4H-SiC (P63mc), interstitial Pt, 4H polytype, charge -1, spin 1/2, about C1 symmetry, nucleus: C with 3 Si at 1.79 to 1.91 Å and 1 Pt at 2.02 Å, 2.39 Å from the atom with the most spin by r2SCAN on HSE06 geometries => local spin population from Voronoi analysis 0.086 electrons
HfO2 (Pca21), Ta on Hf's site next to Zr on Hf's site, charge -1, spin 1, about C1 symmetry, nucleus: Zr with 7 O at 2.06 to 2.32 Å, part of the defect, 3.34 Å from the atom with the most spin by PBEsol on HSE06 geometries (remark: the electron may be partly the host's own) => local spin population from Voronoi analysis 0.097 electrons